DFT results

Compound & Symmetry & System & Functional & Remark & Binding energy to the dislocation (positive if they attract, Fermi level at mid-gap, charge 0 at the core and +1 in the bulk) [eV] & Binding energy to the dislocation (positive if they attract, charge +1) [eV] & Binding energy to the dislocation (positive if they attract, charge -1) [eV] \\
\hline
Si & Fd-3m & boron interstitial at the 30° Shockley partial, Burgers vector 1/6⟨112⟩, line along ⟨110⟩, glide plane (111), core structure: glide set, with its core atoms paired along the line, one defect per 15.4 Å of line & HSE06 on r2SCAN geometries & the same calculation in r2SCAN missed its lab check & 0.96 & 0.80 & 1.56 \\